{"compound": "yttrium thiophosphate (YPS4)", "space_group": "P-1", "method": "DFT-HSE06", "computed minimum direct band gap [eV]": 3.15, "computed Eg^SOC [eV]": 3.05}
{"compound": "magnesium hydroxyfluoride (Mg(OH)F)", "space_group": "Pnma", "method": "DFT-HSE06", "computed minimum direct band gap [eV]": 6.89}
{"compound": "Na2CdCl4", "space_group": "Pbam", "method": "DFT-HSE06", "computed minimum direct band gap [eV]": 5.15}
{"compound": "MgB2C2", "space_group": "Cmce", "method": "DFT-HSE06", "computed minimum direct band gap [eV]": 2.00}
{"compound": "magnesium orthosilicate (Mg2SiO4)", "space_group": "Cmc21", "method": "DFT-HSE06", "computed minimum direct band gap [eV]": 6.75, "experiment": "Mg2SiO4 (forsterite, Pnma): band gap = 8.7 eV (300 K, normal-incidence specular reflectance)"}
{"compound": "AgAlGeTe4", "space_group": "I-4", "method": "DFT-HSE06", "computed minimum direct band gap [eV]": 1.76}
{"compound": "tetragonal sodium alanate", "method": "DFT-HSE06", "computed minimum direct band gap [eV]": 5.92}
{"compound": "SbAsTeSe2", "space_group": "R3m", "method": "DFT-HSE06", "computed minimum direct band gap [eV]": 0.48}
{"compound": "sinhalite (MgAlBO4)", "method": "DFT-HSE06", "computed minimum direct band gap [eV]": 8.44}
{"compound": "Li3Al(BO3)2", "space_group": "P-1", "method": "DFT-HSE06", "computed minimum direct band gap [eV]": 7.12}
{"compound": "NaCuSe2", "space_group": "Pnnm", "method": "DFT-HSE06", "computed minimum direct band gap [eV]": 1.48}
{"compound": "sodium permanganate (NaMnO4)", "space_group": "P21/c", "method": "DFT-HSE06", "computed minimum direct band gap [eV]": 3.12}